Simulation summary

Crystal; Case; Functional; Remark; Emission width at 0 K (electron capture at charge +3) [eV]; Emission width at 0 K (hole capture at charge +2) [eV]
α-aluminum(III) oxide; tellurium dopant on an oxygen site (TeO), M_tot = 1 μ_B at q = +3, M_tot = 0 μ_B at q = +2, metastable state at q = +3; DD-r2SCAN; "one charge is never the lowest (negative U); such values missed their lab check"; 0.72; 0.64